DFT results

crystal  symmetry  functional  result
Rb<sub>2</sub>Cd<sub>5</sub>As<sub>4</sub>  Cmcm, no. 63  r²SCAN+rVV10  elastic shear modulus 18.3 GPa; Young's modulus (Y) 48.1 GPa; Poisson's coefficient ν 0.32; calculated density 5.84 g/cm³; bulk modulus −V(∂P/∂V) 43.2 GPa; universal anisotropic index 0.91
C12H10CdN2O8  P2/c  r²SCAN+rVV10  electron occupation of the 2p subshell per carbon atom 2.5; mean energy of the filled carbon 2p states measured from the valence band edge -5.25 eV; electron occupation of the 2p subshell per oxygen atom 4.8; mean energy of the filled oxygen 2p states measured from the valence band edge -3.43 eV
rubidium lanthanum uranium selenide Rb4La3USe8  R-3m, No. 166  r²SCAN+rVV10 shifted to the HSE06 gap  calculated onset energy in excess of the band gap E<sub>g</sub> 0.02 eV; direct absorption onset at α = 10 μm⁻¹ 3.87 eV; direct-transition absorption coefficient α(589 nm) 2.6 per μm; η<sub>max</sub> of an ideal 0.5 μm thick solar cell (direct transitions only) 29.0 %
RaMg<sub>2</sub>OsH<sub>8</sub>  P4<sub>2</sub>/mmc, no. 131  r2SCAN  enthalpy of formation -0.48 eV per atom
MnCo<sub>2</sub>Ni<sub>9</sub>  P4/mmm, no. 123  r2SCAN  d(log moment)/d(log volume) 0.48; bulk modulus −V(∂P/∂V) 206 GPa
YMgRhSi<sub>2</sub>  C2/m, no. 12  r2SCAN  nearest-neighbour Rh–Si distance 2.40 Å; nearest-neighbour spacing d(Si–Si) 2.40 Å; nearest-neighbour Mg–Si distance 2.79 Å; nearest-neighbour Y–Si distance 2.86 Å
KNa<sub>3</sub>Pa<sub>4</sub>O<sub>12</sub>  Im-3, no. 204  r²SCAN shifted to the HSE06 gap  direct absorption onset at α = 10 μm⁻¹ 5.82 eV; direct-transition absorption coefficient α(589 nm) 0.00 per μm; η<sub>max</sub> of an ideal 0.5 μm thick solar cell (direct transitions only) 0.0 %
Th6Mn23-type Yb<sub>6</sub>Fe<sub>23</sub>  Fm-3m, no. 225  r2SCAN  intensity reflection coefficient at 450 nm 53 %; intensity reflection coefficient at 550 nm 52 %; intensity reflection coefficient at 633 nm 54 %; intensity reflection coefficient at 650 nm 54 %
ZnCoRhO<sub>4</sub>  Imma, no. 74  r²SCAN+U  electron mass parallel to the b-axis 0.72 m0; electron effective mass along the c axis 0.82 m0; electron effective mass along the a axis 0.97 m0
Cr2Rh3Pt4  C2/m  r2SCAN  Cr-site μ<sub>spin</sub> magnitude (incl. SOC) 2.90 Bohr magnetons
9R-barium manganese trioxide  R-3m, no. 166  HSE06  calculated bandgap energy 3.56 eV
CaZn<sub>2</sub>P<sub>2</sub>  P-3m1, no. 164  r2SCAN  second-order elastic constant C<sub>11</sub> 161 GPa; second-order elastic constant C<sub>12</sub> 39.2 GPa; second-order elastic constant C<sub>13</sub> 34.7 GPa; second-order elastic constant C<sub>33</sub> 133 GPa; second-order elastic constant C<sub>44</sub> 40.6 GPa; second-order elastic constant C<sub>14</sub> 5.2 GPa
Mg<sub>4</sub>IrPtSn<sub>2</sub>  P-6m2, no. 187  r2SCAN  atomic volume 19.3 Å³ per atom
ZrTiFe2  Fm-3m  r2SCAN  enthalpy of formation -0.08 eV per atom
BaSrNCl  R-3m, no. 166  r²SCAN+rVV10  effective mass of conduction electrons within the a–b plane 0.56 m0; electron effective mass along the c axis 0.60 m0
HfTiCl<sub>6</sub>  P-31c, no. 163  r²SCAN+U+rVV10  effective mass of conduction electrons within the a–b plane 3.9 m0